{"formula": "amorphous SiO₂ with 4.1 OH per 100 Å² of surface", "case": "reaction [C7H5O2]* + MoCl5 → Cl* + [C7H5O2]MoCl4 at a full inhibitor layer of benzoic acid (bound by PhCOOH + OH* → C7H5O2* + H2O; 3.4 per nm²), 10 Pa gas pressure, 1.45 nm² cell", "xc": "transition-state theory on rev-vdW-DF2//r2SCAN+rVV10", "remark": "not checked against measurements; one patch of a glass that a learned potential made; the slab has a lower form; with estimated vibrations", "log10 of the net rate per site in s⁻¹ at 250 °C, ignoring competing reactions": -16.2, "log10 of the net rate per site in s⁻¹ at 400 °C, ignoring competing reactions": -12.8, "log10 of the net rate per site in s⁻¹ at 550 °C, ignoring competing reactions": -10.5}
{"formula": "bare Ru(0001)", "case": "reaction [C4H9Si]H* + HfCl4 → [C4H9Si]HfCl3* + HCl at a full inhibitor layer of butylsilane (bound by SiH3(nBu) → SiC4H10* + H2; 6.3 per nm²), less one molecule per cell,, 1.57 nm² cell, gas at 10 Pa", "xc": "transition-state theory on optB88-vdW//r2SCAN+rVV10", "remark": "not checked against measurements; from a constrained structure, not a true saddle; other bonds change too; the reference layer relaxed to a lower form; the separated products may be too high; the top may be a constrained point on the way into the layer; with estimated vibrations", "log10 of the net rate per site in s⁻¹ at 150 °C, ignoring competing reactions": -31.4, "log10 of the net rate per site in s⁻¹ at 250 °C, ignoring competing reactions": -25.4, "log10 of the net rate per site in s⁻¹ at 350 °C, ignoring competing reactions": -21.4}